r2SCAN meta-GGA gives Y2PtGe6 (Cmce) a shear modulus of 66 GPa and an E-modulus of 162 GPa. r2SCAN meta-GGA predicts that AlSnF7 (Imma) has a shear modulus of 27 GPa and an E-modulus of 66 GPa. HSE06 hybrid DFT gives CrWSiO8 (C222_1) a computed direct band gap of 2.74 eV and a computed band gap including spin-orbit coupling of 2.61 eV. DFT (PBEsol) predicts that the Ta3AuC2(0001) surface (P-3m1) has a surface energy per unit area of 1.23 J m-2. r²SCAN+U predicts that VP2O7 (C2/c) has a crystallographic density D_x of 3.09 g/cc and an E_hull (compound itself excluded from the hull) of 20 meV atom⁻¹. r²SCAN, against HSE06's band edges predicts that an interstitial H atom in CaMgZnAs2 (P3m1) has a donor ionization energy of 0.82 eV, an acceptor CTL w.r.t. VBM of 0.73 eV, a deepest defect level measured from the nearest band edge of 0.73 eV and a ΔE_form(H_i, q = +1) at the VBM of 1.17 eV. r2SCAN meta-GGA predicts that the Ir5Pt2(0001) surface (R-3m) (remark: on (0001), next to Pt) has a final-state energy for H2 dissociation onto adjacent sites (r2SCAN) of -0.57 eV. r²SCAN+rVV10 predicts that CaIn2Te4 (R-3m) has a crystallographic density D_x of 5.09 g/cc and an E_coh of 3.31 eV/atom.